DFT results

crystal  case  theory  remark  result
bond scission of adsorbed CHCHCCH that gives CHCCHC* and H* on copper (111)  -  optB88-vdW//rev-vdW-DF2  not checked against measurements  reaction energy with each species adsorbed separately 1.09 eV
Y2Si2O7 (amorphous)  reaction Y-O + HF → Y-F + H-O of one molecule with one Y-O bond, lowest found in a search over such bonds  r2SCAN+rVV10  this method missed its lab check on reaction energies; a learned potential made the glass; the search is unsure in glasses with a metal; the attacked bond doesn't fully break  energy of reaction from the separated gas molecule and glass, negative when energetically favored -2.31 eV
fluorinated monoclinic HfO2(-111), with 18.3 F per nm²  ligand transfer F* + AlCl3 → Cl* + AlFCl2, which hands Cl to a top Hf atom (originally bonded to 5 F and 3 O), 1.31 nm² cell  ωB97M-V//r2SCAN+rVV10  not checked against measurements; other bonds change too; the starting site has a lower form; the surface is metastable, as it has a lower form  E_rxn, isolated reactants to isolated products 0.20 eV
reaction Ni(cyclo[CCHCHCHCH])* → Ni* + cyclo[CCHCHCHCH]* on Ni-terminated δ-Ni2Si(100) (axes b < a < c)  -  r2SCAN+rVV10//rev-vdW-DF2  this method puts whole depositions too far uphill  reaction energy with each species adsorbed separately 0.43 eV
elementary step Rh(cyclo-CCHCHCHCH)(C2H4)2* → Rh(C2H4)2* + cyclo-CCHCHCHCH* on RhAl(110) (Al/Rh-terminated)  -  r2SCAN+rVV10//rev-vdW-DF2  this method puts whole depositions too far uphill  reaction energy with each species adsorbed separately 0.09 eV
Ru(0001) + 1.0 O nm⁻² (terrace)  etch step *Ru + *O → RuO(g) (the Ru is an adatom, and takes O from the terrace), 1.01 nm² cell  RPBE//r2SCAN+rVV10  not checked against measurements; its electronic state is in doubt; the open-shell product is less sure  ΔE to the separated products 4.25 eV; E_des of the gaseous product 4.05 eV; desorption energy of the gaseous product from its lowest adsorbed form found 4.59 eV
elementary step BHOC(CH3)(CHC(CH3)(O))* → BOC(CH3)(CHC(CH3)(O))* + H* over the Mo(110) slab  -  RPBE//rev-vdW-DF2  not checked against measurements  reaction energy with each species adsorbed separately 0.08 eV
H-free amorphous silicon oxycarbide with 9 at.% C (Si42C10O64 model)  reaction Si-C + H2 → Si-H + H-C of one molecule with one Si-C bond, at one 1.92 Å bond picked as typical, with the attacked Si bonded to 2 O and 2 C, and the leaving C to 4 Si at angles of 100°, 110° and 113° to the bond  r2SCAN+rVV10  this method missed its lab check on reaction energies; the glass is a bond-switching model  energy of reaction from the separated gas molecule and glass, negative when energetically favored 1.14 eV
Si3N4 (amorphous, 4.3 F and 4.3 NH per nm² of surface)  reaction F* + Hf(NMe2)4 → NMe2* + HfF(NMe2)3 (Hf(NMe2)4 = tetrakis(dimethylamido)hafnium), 1.16 nm² cell  HSE06-D3(BJ)//r2SCAN+rVV10  not checked against measurements; its edge-sharing tetrahedra may be unusually reactive; one patch of a glass that a learned potential made; the slab has a lower form  ΔE, separated reactants → separated products -0.54 eV
a-SiOₓ (x = 1.5, Si44O66 model)  reaction Si-Si + NH3 → Si-NH2 + H-Si of one molecule with one Si-Si bond, at one 2.36 Å bond picked for a low product, with the attacked Si bonded to 2 O and 2 Si, and the leaving Si to 2 O and 2 Si at angles of 97°, 115° and 117° to the bond  r2SCAN on r2SCAN+rVV10 geometries  the same calculation in r2SCAN+rVV10 missed its lab check on reaction energies; the glass is a bond-switching model  energy of reaction from the separated gas molecule and glass, negative when energetically favored -1.42 eV
Mo(NH3)(PF3)* → Mo(PF3)* + NH3* on the Mo/N-terminated β-Mo2N(001) surface  -  RPBE//rev-vdW-DF2  this method puts whole depositions too far uphill; the program warned about an electronic state  reaction energy with each species adsorbed separately -0.03 eV
reaction Ti(cyclo[CCHCHCHCH])* → Ti* + cyclo[CCHCHCHCH]* on Si-terminated C49-TiSi2(021) (axes a < c < b)  -  RPBE//rev-vdW-DF2  this method puts whole depositions too far uphill  reaction energy with each species adsorbed separately 1.65 eV
amorphous Al2O3 with 7.2 OH/nm²  reaction O-H* + MoOCl4 → O-MoOCl3* + HCl at a full inhibitor layer of ethanol (bound by EtOH + OH* → C2H5O* + H2O; 5.4 per nm²), 1.11 nm² cell  optB88-vdW//r2SCAN+rVV10  not checked against measurements; one patch of a glass that a learned potential made; the separated products may be too high; the slab has a lower form  ΔE, separated reactants → separated products -0.51 eV
the reaction CHCH(O)CHC* + O* → CCHCH(C)O* + OH* on Ir(111)  -  rev-vdW-DF2  not checked against measurements  reaction energy with each species adsorbed separately 0.27 eV
Ta(N(CH3)2)(NH)* → Ta(NH)* + N(CH3)2* on the N-terminated ε-TaN(10-11) surface  -  r2SCAN+rVV10//rev-vdW-DF2  this method puts whole depositions too far uphill  reaction energy with each species adsorbed separately 0.23 eV
methylated amorphous SiO2 with 2.8 Si-CH3/nm² and 1.4 OH/nm² (model of SiOCH)  reaction O-H* + Hf(NEtMe)4 → O-Hf(NEtMe)3* + HNEtMe (Hf(NEtMe)4 = tetrakis(ethylmethylamido)hafnium), 1.45 nm² cell  ωB97M-V//r2SCAN+rVV10  not checked against measurements; one patch of a glass that a learned potential made; the slab may have a lower form  reaction energy with the products still adsorbed, referenced to the separated reactants -2.63 eV; ΔE, separated reactants → separated products -1.50 eV; ΔE, separated reactants → separated products, annealed surface -1.64 eV; by-product desorption energy 1.13 eV